At the PET-OMat-S (machine-learned potential) level, Sr2ZrMnO6 in P4/mmm (remark: not the ground state) shows a lowest Γ-point phonon frequency excluding acoustic modes (imaginary reported as negative) of -139.2 cm⁻¹.
At the DFT (PBE) level, rhombohedral Al₄NP₃ in R3m shows a lowest Γ-point phonon frequency excluding acoustic modes (imaginary reported as negative) of 83.68 cm⁻¹.
According to DFT (PBEsol), tetragonal Mn₂CoFe in P4/mmm has a lowest Γ-point phonon frequency excluding acoustic modes (imaginary reported as negative) of 207.2 cm⁻¹.
At the DFT (PBEsol) level, an isolated sheet of BiSbSe₃ shows a lowest Γ-point phonon frequency excluding acoustic modes (imaginary reported as negative) of 46.24 cm⁻¹.
At the PET-OMat-S (machine-learned potential) level, wurtzite GaN in P63mc shows a lowest Γ-point phonon frequency excluding acoustic modes (imaginary reported as negative) of 146.2 cm⁻¹.
According to DFT (PBE), wurtzite SiGe in P6₃mc (-0.8% isotropic strain within the (0001) plane) has a lowest Γ-point phonon frequency excluding acoustic modes (imaginary reported as negative) of 70.20 cm⁻¹.
At the MACE-MPA-0 (machine-learned potential) level, rhombohedral Zn₂HfGeO₆ in R3 shows a lowest Γ-point phonon frequency excluding acoustic modes (imaginary reported as negative) of 48.25 cm⁻¹.
At the SevenNet-0 (machine-learned potential) level, monoclinic MgHg₃Zn₄S₈ in Pm shows a lowest Γ-point phonon frequency excluding acoustic modes (imaginary reported as negative) of 27.00 cm⁻¹.